Computed values

hydroxylated α-cristobalite SiO2(101) surface with a single-silanol density of 4.9 OH/nm², etch step (*O)3Si(OH) + HF(g) + MeOH(g) → (*O)3SiF + CH3OH(g) + H2O(g) (HF replacing OH, with MeOH as the proton's relay), cell area 1.63 nm² by RPBE//r2SCAN+rVV10 (remark: r2SCAN+rVV10 missed its lab check on barriers) → activation barrier (from the adsorbed state) 1.07 eV, transition-state energy (relative to the separated reactants) 0.40 eV, reverse barrier (from the adsorbed products) 1.30 eV, overall barrier (largest rise from any state to a later one, desorption included) 1.07 eV
amorphous In-Ga-Zn oxide (In:Ga:Zn = 3:1:2), Ga atom (bonded to 4 O; 3.53 Å from the defect) at an O vacancy holding one H (charge +1; as H on metal; the missing O was bonded to 2 In, 1 Ga and 1 Zn; nearest metals Zn at 1.8 Å, In at 2.0 Å, In at 2.1 Å, Ga at 2.8 Å and Ga at 3.5 Å) by LAK on r2SCAN geometries (remark: such values missed their lab check; a learned potential made the glass) → quadrupole coupling C_Q of ⁷¹Ga 18.8 MHz
reaction Pd(PF3)(g) → Pd(g) + PF3(g) by ωB97M-V//ωB97X-D3(BJ) (remark: not checked against measurements; unsure, as CCSD(T) disagrees) → bond dissociation energy at 0 K 1.70 eV
a free-standing (111) film of 8 cation layers cut from polar orthorhombic (Pca21) HfO2, polar axis c, with 4 × (O replaced by 2 F) on each face per 45 Å² cell by r2SCAN+rVV10 (remark: not checked against measurements) → energy of the crystal that it was cut from relative to the bulk monoclinic (P21/c) phase 44.8 meV per cation, vacuum level at the polarization's positive face minus that at its negative face -2.36 eV, change in ionisation energy from the bare film (from the bulk band edge, mean of both faces) 1.58 eV
melt-quenched amorphous InGaZnO4 (quench rate 3 K/ps), Ga atom (bonded to 4 O; 3.08 Å from the defect) at interstitial H (charge -1; as H on metal; nearest metals Ga at 1.6 Å, Zn at 2.0 Å, Zn at 2.4 Å, Ga at 3.1 Å and Zn at 3.1 Å) by r²SCAN (remark: such values missed their lab check; a learned potential made the glass; usually not the lowest form at this charge) → quadrupole coupling C_Q of ⁷¹Ga 18.4 MHz, field-gradient asymmetry η 0.51
Si(100)-(2×1), with one Cl on each dimer atom, N atom (bonded to 3 C; one of 2 alike) of intact adsorbed 1,3-dimethylimidazol-2-ylidene, coverage 0.85 per nm² by HSE06 ΔSCF on r2SCAN+rVV10 geometries (remark: a bond of the surface opens; less sure, as electrons probably drifted into a level that the hole pulls down) → core-level N 1s binding energy (from the vacuum level of the adsorbate-free surface, calibrated to one measured line) 406.92 eV
an isolated pair of neutral Hg and Pb atoms, lowest electronic state found, classical scattering by the repulsive part of the potential, Hg striking Pb at rest, by laboratory energy by scalar-relativistic r2SCAN (remark: not checked against measurements) → nuclear stopping cross section (at 197 eV) 621 eV Å², nuclear stopping cross section (at 590 eV) 1250 eV Å², nuclear stopping cross section (at 1968 eV) 2440 eV Å², nuclear stopping cross section (at 5904 eV) 4220 eV Å²
isolated He⁰–Y⁰ atom pair, lowest state found, impact parameter b = 0, vs. E_cm by scalar-relativistic MP2 (remark: not checked against measurements) → distance of closest approach (at 1 eV) 1.855 Å, distance of closest approach (at 3 eV) 1.530 Å, distance of closest approach (at 10 eV) 1.222 Å, distance of closest approach (at 30 eV) 0.934 Å, distance of closest approach (at 100 eV) 0.646 Å, distance of closest approach (at 300 eV) 0.4392 Å
atomic hydrogen adsorbed on the Ru(0001) surface at a cyclopentadienyl precoverage of 1.9 nm⁻², A = 1.59 nm² by rev-vdW-DF2 → net Bader charge on the adsorbate -0.28 e, work function change on adsorption 0.00 eV, highest harmonic wavenumber of the adsorbate 1095 cm-1
removal of one fluorine atom from an isolated RuFCl2 molecule to leave RuCl2 by B2GP-PLYP-D3(BJ)//ωB97X-D3(BJ) (remark: not checked against measurements; an electronic state is unsure) → bond dissociation energy at 0 K 3.24 eV
CH2NH2* → CHNH2* + H* on RhAl(110) by non-spin-polarized r2SCAN+rVV10//rev-vdW-DF2 (remark: the same calculation in rev-vdW-DF2 missed its lab check; these minima needn't be the lowest) → forward barrier from the local minimum just before the transition state 0.568 eV, reverse barrier from the local minimum just after the transition state 0.426 eV
Si-terminated hexagonal MoSi2(10-11) with an adsorbed layer of NH2, A = 1.07 nm² by rev-vdW-DF2 (remark: the surface itself rearranges; may be far too high, as forms that rebuild the surface were set aside) → work function (16.9 per nm²) 2.60 eV, mean Bader charge per adsorbate (16.9 per nm²) -0.76 e
Cu2O(100) slab with 5.6 bridge-bonded OH per nm² (native Cu oxide model), HfCl4 adsorbed, supercell area of 1.43 nm² by r2SCAN+rVV10 (remark: not checked against measurements) → molecular adsorption energy (negative if bound) -1.81 eV
tetragonal (P42/nmc) ZrO2, clamped to the polar phase's (001) plane at -3% biaxial strain, in its own lowest orientation by DFT-LDA (remark: the same calculation in r2SCAN+rVV10 missed its lab check) → energy relative to the polar Pca21 film -30.6 meV per formula unit
the gas-phase reaction WF5(OEt) → WF5 + OEt by a collision-limit estimate on ωB97M(2)//PBE0-D3(BJ) (remark: not checked against measurements) → log10 of an upper bound on the high-pressure rate constant in s⁻¹ (200 °C) -22.5, log10 of an upper bound on the high-pressure rate constant in s⁻¹ (300 °C) -15.0, log10 of an upper bound on the high-pressure rate constant in s⁻¹ (400 °C) -9.8
isolated Cs atom on suspended pristine single-layer h-BN by r2SCAN+rVV10 (remark: not checked against measurements) → barrier to pass through the sheet from where it lands 13.61 eV